DFT results

At the GGA-PBE level, BiMnNa (P4/nmm) (-0.75% (110) biaxial strain) shows a net magnetization of 0.00 Bohr magnetons per atom.
At the GGA-PBEsol level, rutile-type nickel fluoride (-0.8% (001) biaxial strain) shows a net magnetization of 0.00 Bohr magnetons per atom.
At the WC level, La2CuVO6 (P4/mmm) shows a net magnetization of 0.08 Bohr magnetons per atom.
At the r²SCAN level, CoCrF6Li (P-31c) shows a net magnetization of 0.33 Bohr magnetons per atom.
According to GGA-PBE, CFeMn2Zn (P4/mmm) (+1.6% strain along [001], no Poisson relaxation) has a net magnetization of 1.22 Bohr magnetons per atom.
At the AM05 level, L12 FeNi3 (+1.2% (001) biaxial strain) shows a net magnetization of 1.18 Bohr magnetons per atom. As measured, unstrained FeNi3 (Cu3Au type, Pm-3m) has a saturation moment per atom of 1.2 μB (0 K, ordered state).
According to GGA-PBE, MnZn4 (Im-3m) (+2% strain along [001], no Poisson relaxation) (remark: not the ground state) has a net magnetization of 0.00 Bohr magnetons per atom.
According to r²SCAN, AlF6FeLi (P321) has a net magnetization of 0.44 Bohr magnetons per atom.